DFT results

We ran ωB97M-V/SMD//B3LYP-D4 on acid hydrolysis of the Si–O bond in the SiO₂ cluster model Si(OSiH₃)F₂-OSiH₃ by aqueous H₃O⁺ (2 further explicit waters, etchant at 1 mol/L, an alternative to the lowest path found, associative path) (remark: this method missed its lab check; probably too high, as the hydronium must stay beside the bond) and found that its Gibbs free energy barrier at 25 °C (largest rise from the reactants or any preceding minimum) is 84.1 kJ/mol. When the reaction O-H* + O-ZnEt* → (O)2Zn* + C2H6 (later ligand exchange; following O-H* + ZnEt2 → O-ZnEt* + C2H6; the grafted Zn is bonded to two O and one OH of the surface) on hydroxylated monoclinic HfO₂(001), with 7.6 bridging OH per nm² (1.06 nm² cell) is calculated with transition-state theory on RPBE//r²SCAN+rVV10 (remark: r2SCAN+rVV10 missed its lab check on barriers), the log₁₀(k/s⁻¹) for barrier crossing at 100 °C is -9.7, the log₁₀(k/s⁻¹) for barrier crossing at 200 °C is -5.0, the log₁₀(k/s⁻¹) for barrier crossing at 300 °C is -1.9 and the log₁₀(k/s⁻¹) for barrier crossing at 400 °C is 0.2. When germanium at the selenium position in orthorhombic antimony(III) selenide (Pnma, orthorhombic) (on the 4c site with 3 Sb neighbours at a mean 2.87 Å) is calculated with HSE (remark: a further charge may be stable), the highest stable charge state is 4 e and the minimum stable charge state is -2 e. We ran harmonic transition-state theory on rev-vdW-DF2 on CH₃* → CH₂* + H* on Al/Ru-terminated RuAl(110) (remark: this method missed its lab check on barriers) and found that its log10 k_f(200 °C) in s⁻¹ is 10.8, its log10 k_f(300 °C) in s⁻¹ is 11.2, its log10 k_f(400 °C) in s⁻¹ is 11.5 and its base-10 logarithm of the per-site reverse rate constant in s⁻¹ at 300 °C and unit coverages is 8.0. When the reaction GeH3SiH3(g) → GeH2SiH3* + H* (dissociative adsorption) at neighbouring atoms of two dimers in one row (bare Ge and bare Ge) on clean (001) surface of germanium with 2×1 periodicity (2.56 nm² cell) is calculated with transition-state theory on HSE06-D3(BJ)//r²SCAN+rVV10 (remark: r2SCAN+rVV10 missed its lab check on barriers), the log₁₀ of the rate of crossing the barrier from the gas, per free site, in s⁻¹, at p = 1 Torr and T = 300 °C is 1.7, the log₁₀ of the rate of crossing the barrier from the gas, per free site, in s⁻¹, at p = 1 Torr and T = 400 °C is 1.6, the log₁₀ of the rate of crossing the barrier from the gas, per free site, in s⁻¹, at p = 1 Torr and T = 500 °C is 1.5, the log k (base 10, s⁻¹) referenced to the adsorbed state, T = 300 °C is 6.5, the log k (base 10, s⁻¹) referenced to the adsorbed state, T = 400 °C is 7.3 and the log k (base 10, s⁻¹) referenced to the adsorbed state, T = 500 °C is 7.9. We ran PBEsol ΔSCF on r²SCAN+rVV10 geometries on an N atom (bonded to 2 C and Hf, and to Mo of the surface; one of 2 alike) of intact adsorbed Hf(NEtMe)4 on Mo(110) slab with a p(2×1) array of O adatoms in threefold-coordinated hollows (½ monolayer) (coverage 0.55 per nm²) (remark: not checked against measurements; at best metastable, as a reacted form is lower) and found that its core-level N 1s binding-energy shift (relative to N bonded to 2 C and Hf in gaseous Hf(NEtMe)4, after adding the adsorbate-free surface's work function) is 0.08 eV. When germanium at the aluminum position adjacent to zirconium at the aluminum position in aluminum nitride (AlN) (in its lowest form at each charge) is calculated with r²SCAN (remark: the pair may not be bound; not checked against measurements), the lowest eigenvalue of the elastic dipole tensor in charge state +2, with the Fermi level at the VBM (positive for lattice expansion) is 7.4 eV, the intermediate principal double-force moment of the defect (elastic dipole, positive = expansive), charge +2, Fermi level at the top of the valence band is 9.0 eV and the largest principal value of the elastic dipole tensor in charge state +2 with the Fermi level at the VBM (positive for lattice expansion) is 21.0 eV. When Ru on Ge's site in rutile GeO2 (P42/mnm) (charge 0, spin 1, about D2h symmetry, nucleus: Ge with 6 O at 1.88 to 1.91 Å, 3.44 Å from the atom with the most spin, mean of 4 alike) is calculated with PBEsol on HSE06 geometries (remark: the isotropic part lacks core polarization), the isotropic ⁷³Ge hyperfine constant is 1.49 MHz and the ⁷³Ge dipolar hyperfine constant T (A∥ = a_iso + 2T) is -0.03 MHz. When N on O's site next to Zn on In's site in bixbyite In2O3 (Ia-3) (charge +3, C1 symmetry, local vibrational mode: the highest of 3) is calculated with r²SCAN (remark: its lab check passed, but had no case like this), the vibrational frequency in the harmonic approximation is 1125 1/cm and the harmonic vibrational frequency with the defect's ¹⁴N replaced by ¹⁵N is 1104 1/cm. When a single Cu adatom on monolayer WSe₂ under 3% of biaxial tension is calculated with rev-vdW-DF2 (remark: the same calculation in r2SCAN+rVV10 missed its lab check on barriers), the E_d (hopping, easiest direction) is 0.180 eV. We ran harmonic transition-state theory on rev-vdW-DF2 on the reaction Si(CH3)2(OC(CH3)(CHC(CH3)(O)))* → Si(CH3)(OC(CH3)(CHC(CH3)(O)))* + CH3* on Pt(111) (remark: this method missed its lab check on barriers) and found that its log10 k_f(200 °C) in s⁻¹ is 7.9, its log10 k_f(300 °C) in s⁻¹ is 8.6, its log10 k_f(400 °C) in s⁻¹ is 9.2 and its base-10 logarithm of the per-site reverse rate constant in s⁻¹ at 300 °C and unit coverages is 2.8. We ran harmonic transition-state theory on r²SCAN+rVV10//rev-vdW-DF2 on SiH₂I₂* ⟶ SiHI₂* + H* on a 7.6 nm⁻² Si-precovered, Si-terminated IrSi(011) surface (b < a < c) (1.57 nm² cell) (remark: the same calculation in rev-vdW-DF2 missed its lab check on clean surfaces' barriers) and found that its log10 k_f(200 °C) in s⁻¹ is 11.1, its log10 k_f(300 °C) in s⁻¹ is 11.3, its log10 k_f(400 °C) in s⁻¹ is 11.5, its base-10 logarithm of the per-site reverse rate constant in s⁻¹ at 300 °C and unit coverages is -11.2 and its log₁₀ of the surface reaction probability per collision from the gas phase at 300 °C is -0.5. When diffusion of Mo through the fcc Ir lattice is calculated with r²SCAN (remark: this method missed its lab check), the activation enthalpy of diffusion, including any defect formation enthalpy is 4.63 eV. We ran RPBE//rev-vdW-DF2 on the reaction Ti(CH3)2Cp2* → Ti(CH2)(CH3)Cp2* + H* on Si-terminated C54-TiSi2(111) precovered with 8.8 Cl per nm² (1.82 nm² cell) (remark: the barrier may be far too high, as the path may not begin at the reactant's lowest pose; the surface itself rearranges; counts from the reactant's rearranged layer; the top may be too high, as its layer is in a higher form than the reactant's; may include a further rebuilding of the surface; only an estimate, as no saddle converged) and found that its apparent activation barrier, referenced to the gas-phase reactant is 3.93 eV. We ran r²SCAN on magnesium-vacancy-assisted migration of magnesium-site scandium in magnesia (MgO) (path: the lowest for long-range travel, charge -1) (remark: not checked against measurements) and found that its minimum eigenvalue of ΔP_ij = P_ij(saddle) − ⟨P_ij(ground state)⟩, averaged over orientations, P being the elastic dipole tensor (positive for expansion) is -4.6 eV, its intermediate principal value of the saddle-point elastic dipole tensor relative to the orientation-averaged ground state (positive = expansive) is -2.3 eV and its maximum eigenvalue of the elastic dipole difference P_saddle − ⟨P_gs⟩, with ⟨ ⟩ the average over orientations (positive = expansive) is 19.2 eV. We ran ωB97X-D3(BJ) on the gas-phase reaction WCl₂F₃ + HF → WClF₄ + HCl and found that its activation entropy at 298 K and 1 bar relative to the separated reactants on the doublet surface is -153.2 J/(mol K) and its ZPE correction to the doublet barrier height measured from the isolated reactants is -3.2 kJ/mol. We ran optB86b-vdW on r²SCAN geometries on vacancy-assisted zinc migration in molybdenum mononitride (MoN) (Pnma, orthorhombic) (on Mo's site, paired with a vacancy of Mo, axes b < c < a) (remark: not checked against measurements; the perfect host can distort, which makes this less sure; a structure wasn't relaxed in its final electronic state) and found that its binding energy of the solute–vacancy pair (positive values mean binding) is 0.30 eV. When phosphorus at the silicon position adjacent to zirconium at the silicon position in alpha-quartz silicon dioxide (charge 0, spin 1/2, about C1 symmetry, nucleus: Si with 4 O at 1.61 to 1.63 Å, 3.02 Å from the atom with the most spin) is calculated with HSE (remark: this charge is never the stable one; the isotropic part lacks core polarization), the Fermi-contact hyperfine coupling a for silicon-29 is -29.3 MHz and the b(²⁹Si) (A∥ = a + 2b) is -2.89 MHz. We ran optB88-vdW//rev-vdW-DF2 on cyclo[C(CHCH)CHCHCHCH]* ⟶ cyclo[C(CHC)CHCHCHCH]* + H* on Ni₂Al₃(10-11) with Al termination (remark: the same calculation in rev-vdW-DF2 missed its lab check) and found that its transition-state energy relative to the adsorbed reactant is 0.94 eV. When an M-phase (P21/c) Hf₀.₅Zr₀.₅O₂ (-111) film with 6 layers of metal ions and vacuum on both sides (Hf and Zr in alternate planes, with 2 H2O taken up on each face, doped with 1 Si for Hf per 44 Å² cell, dopants in the middle layers) is calculated with r²SCAN+rVV10 (remark: not checked against measurements; sensitive to the arrangement of H; its sign can depend on which middle layer the dopants took), the vacuum-level offset relative to its undoped value (high-E_vac face minus low-E_vac face, labelled prior to doping) is -0.48 eV. When the gas-phase ligand exchange SiH(CH3)3 + SiCl(CH3)3 → SiHCl(CH3)2 + Si(CH3)4 is calculated with ωB97X-D3(BJ), the r(Si–Cl) for the bond formed in the first product is 2.07 Å, the Si–Cl Mayer bond order in the first product (new bond) is 1.10, the Hirshfeld charge of Si in the first product is 0.37 e, the Si–C internuclear separation for the new bond in the second-listed product is 1.88 Å, the Mayer bond order of the new Si-C bond in the second product is 1.12 and the net charge on Si in the second product from Hirshfeld population analysis is 0.39 e. We ran r²SCAN-D4/SMD//B3LYP-D4 on the breaking of the Si-O bond in a cluster model of SiO₂, Si(OH)₃-OSi(OH)₃, on reaction with H₃PO₄ in the aqueous phase (6 further explicit waters, etchant at 1 mol/L, associative path) (remark: this method missed its lab check; the change with temperature is unreliable) and found that its common logarithm of the transition-state theory (TST) rate per bond per second in 1 molar etchant at 80 °C is 3.0 and its common logarithm of the transition-state theory (TST) rate per bond per second in 1 molar etchant at 160 °C is 2.4. We ran r²SCAN on an O atom (bonded to 3 Ga and 1 Zn; to 2 Ga and 2 Zn without the defect; 3.26 Å from the defect) at interstitial H (charge -1; as a hydroxyl; nearest metals Ga at 2.3 Å, Ga at 2.4 Å, Ga at 2.4 Å, Zn at 2.7 Å and Ga at 3.1 Å) in amorphous Ga-Zn oxide (Ga:Zn = 5:1) (remark: such values missed their lab check; a learned potential made the glass; metals trap two of the electrons; includes a lasting rearrangement of the glass) and found that its electric quadrupole coupling constant C_Q of the O-17 nucleus is -3.66 MHz and its asymmetry η_Q of the quadrupole coupling tensor is 0.53. We ran PBE0-D3(BJ) on r²SCAN+rVV10 geometries on the reaction Se-Se + CH3OH → Se-OCH3 + H-Se of one molecule with one Se-Se bond in vitreous GeSe₂ (lowest found in a search over such bonds) (remark: barely checked against measurements; a learned potential made the glass; probably about 0.2 eV too low, to judge by coupled cluster on molecules; a higher saddle may lie on the way) and found that its ΔE‡ (relative to the separated gas molecule and glass) is 1.44 eV. We ran rev-vdW-DF2 on H loss from SiHBr₂* to give SiBr₂* and H* on the Si-terminated (10-11) facet of hexagonal-phase MoSi₂ (remark: this method missed its lab check; the surface itself rearranges; a bond is so stretched that an adsorbate may be little more than its pieces; no saddle, as the path falls straight to the products) and found that its activation energy along the proposed path, from the adsorbed reactant is 0.13 eV. We ran ωB97X-D3(BJ) on the gas-phase protolysis SiH(N(CH3)2)3 + CH3SH → SiH(N(CH3)2)2(SCH3) + HN(CH3)2 and found that its Si–N interatomic distance for the bond that reacts in the first reactant is 1.72 Å, its Mayer bond order of the reacting Si-N bond in the first reactant is 1.14, its Hirshfeld charge q_Si in reactant 1 is 0.41 e, its length of the reacting H–S bond in the second reactant is 1.34 Å and its Mayer's bond order for the reacting hydrogen-sulfur bond in the second-listed reactant is 0.98. When the surface reaction RhCl(CO)₂_ads → Rh(CO)₂_ads + Cl_ads on Rh(211) with 7.5 × 10¹⁴ cm⁻² of preadsorbed CO (1.07 nm² cell) is calculated with r²SCAN+rVV10//rev-vdW-DF2 (remark: the same calculation in rev-vdW-DF2 missed its lab check on clean surfaces' barriers; the slab's lower magnetic state isn't used), the transition-state energy relative to the adsorbed reactant is 0.63 eV. When the transition state of the gas-phase protolysis Ti(N(CH3)2)3Cp + CH3OH → Ti(N(CH3)2)3(CH3O) + CpH (singlet path) is calculated with ωB97X-D3(BJ), the bond-forming H···C distance is 1.40 Å and the Mayer bond order of the forming H-C bond is 0.49. We ran ωB97X-D3(BJ) on the reactant complex of the gas-phase abstraction Cu(hfac)(vtms) + OH → Cu(Si(CH2)(CH3)2(CHCH2))(hfac) + H2O (doublet; hfac: hexafluoroacetylacetonate, vtms: vinyltrimethylsilane, SiC5H12) and found that its C-H internuclear distance for the bond broken in going from reactants to products is 1.10 Å, its MBO of the C–H bond that breaks in the reaction is 0.91, its O-H internuclear distance for the bond formed in going from reactants to products is 2.46 Å and its O-H Mayer bond order (bond formed by the reaction) is 0.00. When Ga-doped polar orthorhombic Hf₀.₂₅Zr₀.₇₅O₂ (Pca2₁) with Ga on 12.5% of cation sites and charge-compensating vacancies on 3.12% of O sites (stress-free, one quasi-random Zr21Hf7Ga4O62 cell, single domain, axis 1 the long one and 3 along the polarization as counted from fluorite) is calculated with HSE (remark: not checked against measurements; the polar phase is strongly distorted), the substrate-clamped piezoelectric response d33,f along c is -3.75 pm/V. We ran DD-PBE0 on HSE06 geometries on cobalt at the lanthanum position in A-lanthanum(III) oxide (charge -1, spin 3/2, about C3v symmetry, nucleus: La with 8 O at 2.35 to 3.24 Å, 5.32 Å from the atom with the most spin) and found that its net unpaired spin inside the atomic Voronoi polyhedron is 0.002 electrons. We ran r²SCAN on substitutional N on the O site in amorphous In-Zn-O (In:Zn = 1:5) (at an O site originally bonded to Zn at 2.08 Å, Zn at 2.08 Å, In at 2.20 Å, In at 2.31 Å) (remark: a learned potential made the glass; not checked against measurements, and a related check on crystals missed; one site in one model; includes a lasting rearrangement of the glass) and found that its (+/−) charge transition level above the VBM is 0.53 eV.